With r2SCAN+D3(BJ)-ATM+SOC, we obtain for rhombohedral Ta7Rh6 in R-3m (remark: doubtful: it includes the strain energy of another functional's geometry) an enthalpy of formation of -0.5 eV per atom. With HSE06 hybrid DFT, we obtain for monoclinic Cu4Mg2SiGeSe3S5 in Cm an enthalpy of formation of -0.7 eV per atom.